{"formula": "RuAl (ruthenium monoaluminide)", "sg": "Pm-3m", "case": "Rh solute, element-rich limits at μ_i = μ_i(pure element) or where a vacancy formation energy reaches zero, other compounds neglected", "xc": "RPBE on r²SCAN geometries", "remark": "the same calculation in r2SCAN missed its lab check", "equilibrium activation energy for diffusion by the Ru vacancy mechanism, relative to its most stable site (Ru-rich limit) [eV]": 3.66, "equilibrium activation energy Q for diffusion via Ru vacancies in the Al-rich limit, measured from its lowest-energy site [eV]": 2.39}